DFT results

Task: estimate the r2SCAN with HSE06 band edges result for the point defect Co_Hf in monoclinic hafnium(IV) oxide (remark: such peaks were too low in GaN; this method missed its lab check on levels).
Answer: luminescence band maximum for radiative capture of an electron by the defect with charge -1 2.44 eV

Task: estimate the r2SCAN with HSE06 band edges result for the point defect Ba_Si in disilicon dinitride oxide in Cmc2₁ (remark: such peaks were too low in GaN).
Answer: luminescence band maximum for radiative capture of an electron by the defect with charge -1 2.42 eV

Task: estimate the r2SCAN with HSE06 band edges result for S on F's site in CaF2 in Fm-3m (remark: such peaks were too low in GaN; this method missed its lab check on levels).
Answer: PL peak position for radiative hole capture by the -1 charge state 3.42 eV

Q: What does r2SCAN with HSE06 band edges give for the point defect Cl_C in 3C-carborundum (remark: an unsure finite-size correction; such peaks were too low in GaN)?
A: The PL peak position for radiative hole capture by the +2 charge state is 1.31 eV.

Q: What does r2SCAN with HSE06 band edges give for interstitial As in cubic Sc2O3 in Ia-3 (remark: a lower state may be missing; an unsure finite-size correction; such peaks were too low in GaN)?
A: The PL peak position for radiative hole capture by the +2 charge state is 0.90 eV.

Q: What does r2SCAN with HSE06 band edges give for the point defect Crᵢ in 2H-aluminium nitride (remark: a lower state may be missing; an unsure finite-size correction; such peaks were too low in GaN)?
A: The PL peak position for radiative hole capture by the +1 charge state is 2.15 eV.

Task: estimate the r2SCAN+rVV10 with HSE06 band edges result for the point defect Mo_Ge in cristobalite-like germanium(IV) selenide in I-42d (remark: such peaks were too low in GaN).
Answer: luminescence band maximum for radiative capture of an electron by the defect with charge +1 1.23 eV

Q: What does r2SCAN with HSE06 band edges give for the point defect Oᵢ in wurtzite gallium mononitride in P6₃mc (remark: a lower state may be missing; such peaks were too low in GaN)?
A: The luminescence band maximum for radiative capture of an electron by the defect with charge +1 is 1.10 eV.

Task: estimate the r2SCAN+rVV10 with HSE06 band edges result for the point defect Mgᵢ in monoclinic diarsenic triselenide (remark: a lower state may be missing; a charge may not be stable; such peaks were too low in GaN).
Answer: PL peak position for radiative hole capture by the +1 charge state 1.19 eV

Task: estimate the r2SCAN with HSE06 band edges result for the point defect Ba_Sn in tetragonal rutile tin(IV) oxide (remark: such peaks were too low in GaN).
Answer: luminescence band maximum for radiative capture of an electron by the defect with charge 0 1.30 eV

Q: What does r2SCAN with HSE06 band edges give for the point defect W_Zr in hafnium zirconate in P2₁ (alloy with ordered site occupancies) (remark: such peaks were too low in GaN)?
A: The PL peak position for radiative hole capture by the +1 charge state is 2.16 eV.

Q: What does r2SCAN with HSE06 band edges + a polaron self-interaction correction give for the point defect Y_In in InAl₇N₈ in Cm (alloy with ordered site occupancies) (remark: such peaks were too low in GaN)?
A: The luminescence band maximum for radiative capture of an electron by the defect with charge +1 is 3.30 eV.

Q: What does r2SCAN with HSE06 band edges + a polaron self-interaction correction give for the point defect Zn_Si in alpha-trisilicon tetranitride in P31c (Wyckoff position 6c, coordinated by 4 N at an average distance of 1.73 Å) (remark: a charge may not be stable; such peaks were too low in GaN)?
A: The luminescence band maximum for radiative capture of an electron by the defect with charge -1 is 3.40 eV.

Q: What does r2SCAN with HSE06 band edges + a polaron self-interaction correction give for the point defect Y_Al in alpha-aluminum(III) oxide in R-3c (remark: such peaks were too low in GaN)?
A: The luminescence band maximum for radiative capture of an electron by the defect with charge +1 is 5.34 eV.

Q: What does r2SCAN with HSE06 band edges give for Sb on Al's site in Al7BN8 in Cm (an ordered alloy, on the 4b site with 4 N neighbours at a mean 1.90 Å) (remark: a charge may not be stable; such peaks were too low in GaN)?
A: The PL peak position for radiative hole capture by the +1 charge state is 1.56 eV.

Q: What does r2SCAN with HSE06 band edges give for the point defect Bᵢ in alpha-quartz silicon(IV) oxide (remark: a lower state may be missing; such peaks were too low in GaN)?
A: The PL peak position for radiative hole capture by the -1 charge state is 3.26 eV.

Q: What does r2SCAN with HSE06 band edges give for the point defect Alᵢ in carbon in Fd-3m (remark: a lower state may be missing; not converged with the cell's size; such peaks were too low in GaN)?
A: The luminescence band maximum for radiative capture of an electron by the defect with charge 0 is 2.42 eV.

Q: What does r2SCAN with HSE06 band edges give for the point defect W_Al in cubic aluminium arsenide (remark: such peaks were too low in GaN)?
A: The PL peak position for radiative hole capture by the 0 charge state is 1.28 eV.

Task: estimate the r2SCAN with HSE06 band edges result for the point defect H_Ge in GeSi₃ in P-4m2 (alloy with ordered site occupancies) (remark: a less sure level; such peaks were too low in GaN; this method missed its lab check on levels).
Answer: PL peak position for radiative hole capture by the -1 charge state 0.46 eV

Task: estimate the r2SCAN+rVV10 with HSE06 band edges result for the point defect Asᵢ in 2H-moly disulfide (remark: a lower state may be missing; such peaks were too low in GaN).
Answer: PL peak position for radiative hole capture by the 0 charge state 0.74 eV

Task: estimate the r2SCAN with HSE06 band edges result for the point defect Ge_Nb in B-diniobium pentoxide (remark: such peaks were too low in GaN; this method missed its lab check on levels).
Answer: luminescence band maximum for radiative capture of an electron by the defect with charge 0 2.29 eV

Task: estimate the r2SCAN with HSE06 band edges result for B on O's site in monoclinic ZrO2 in P21/c (on the 4e site with 3 Zr + 1 O neighbours at a mean 2.21 Å) (remark: such peaks were too low in GaN).
Answer: PL peak position for radiative hole capture by the +3 charge state 1.23 eV

Q: What does r2SCAN+rVV10 with HSE06 band edges give for As on Mo's site in 2H-MoTe2 in P63/mmc (remark: such peaks were too low in GaN; this method missed its lab check on levels)?
A: The PL peak position for radiative hole capture by the -1 charge state is 0.62 eV.

Q: What does r2SCAN with HSE06 band edges give for the point defect As_O in rhombohedral barium metatitanate (remark: such peaks were too low in GaN; this method missed its lab check on levels)?
A: The PL peak position for radiative hole capture by the -1 charge state is 2.07 eV.